Computed values

G-phase Al$_{12}$Mn, evaluated at temperature T = 300 K | DFT-r2SCAN | median free path ℓ of the phonons that carry heat 12 nm | median v$_{g}$ (heat carriers) 3.5 km/s | median τ$_{ph}$ (heat carriers) 3.6 ps
ZrNBr in R-3m | r2SCAN+rVV10 | d$_{NN}$(Zr–N) 2.15 Å | d$_{NN}$(Zr–Br) 2.89 Å